Computed values

| Compound | Space group | Method | Volume at 300 K with vibrations by PBEsol [Å³ per atom] |
|---|---|---|---|
| scandium zirconium nitride (ScZrN2) | R-3m | PBEsol, at 300 K with vibrations | 11.57 |